With PBEsol, we obtain for O substituting for S in Pb2TeS [R-3m] (1 in 7) a substitution energy E_sub of -0.41 eV.

With MACE-MPA-0 (machine-learned potential), we obtain for a S_Br center in YBi2O4Br [#123] (1 out of 4) a substitution energy E_sub of 2.19 eV.

Calculations on a Ga_Si center in Cd2GeSiO6 [#146] (1 out of 4) with WC (remark: doubtful: it includes the strain energy of another functional's geometry) yield a substitution energy E_sub of 4.35 eV.

Calculations on a Ni_Co center (next to 6 Co, 1 Ge and 6 Si) in ordered CoGe0.25Si0.75 [#146] (1 out of 16) with PBEsol yield a substitution energy E_sub of 0.10 eV.

With PBEsol, we obtain for a Sb_Sn center (site 1 of 2) in epsilon-AuSn2 (1 out of 16) a substitution energy E_sub of 0.17 eV.

With PET-OMat-S (machine-learned potential), we obtain for an In_Sn center in a sheet of SnBiSbTe4 (1 out of 4) a substitution energy E_sub of 0.01 eV.

With MACE-MPA-0 (machine-learned potential), we obtain for a Ga_Sn center in α-tin monoxide [#129] (1 out of 16) (remark: doubtful: it includes the strain energy of another functional's geometry) a substitution energy E_sub of 0.58 eV.

With PBEsol, we obtain for a Cu_Zn center in ordered Mg0.75Zn0.25O [#221] (1 out of 4) a substitution energy E_sub of 2.08 eV.

Calculations on an Y_Mg center in ordered Mg0.25Zn0.75O [#156] (1 out of 4) with PET-MAD-S 1.6 (machine-learned potential) yield a substitution energy E_sub of -0.78 eV.

With BLYP, we obtain for a P_O center (site 1 of 4) in ordered Sn0.5Si0.5O2 [#4] (1 out of 16) (remark: doubtful: it includes the strain energy of another functional's geometry) a substitution energy E_sub of 4.25 eV.

With LDA, we obtain for a P_S center in galena (lead sulfide) [#225] (1 out of 16) (remark: doubtful: it includes the strain energy of another functional's geometry) a substitution energy E_sub of 1.48 eV.

With PBE+D3, we obtain for a Sn_As center in cubic gallium arsenide (1 out of 16) (remark: doubtful: it includes the strain energy of another functional's geometry) a substitution energy E_sub of 1.42 eV.